{"formula": "RbCoRhSe₃", "sg": "P2₁/m, No. 11", "xc": "r2SCAN meta-GGA", "effective electron mass at 4° to the [101] direction [m_e]": 1.4, "electron effective mass me* along the b direction [m_e]": 7.0, "effective electron mass at 4° to the [10−1] direction [m_e]": 16}
{"formula": "CsAu(NH₃)", "sg": "C2/c, No. 15", "xc": "r2SCAN meta-GGA", "conduction-band effective mass 3° off the bc-plane normal [m_e]": 0.54, "electron effective mass me* along the b direction [m_e]": 0.62, "effective mass mn* for electrons 3° away from the c axis [m_e]": 0.77}
{"formula": "CsKPtS₂", "sg": "Imm2, No. 44", "xc": "r2SCAN+rVV10", "electron effective mass me* along the a direction [m_e]": 0.51, "electron effective mass me* along the b direction [m_e]": 1.2, "me* along c [m_e]": 7.6}
{"formula": "AlGeS", "sg": "R-3m, No. 166", "xc": "r2SCAN+rVV10", "ab-plane effective electron mass [m_e]": 0.48, "me* along c [m_e]": 0.82}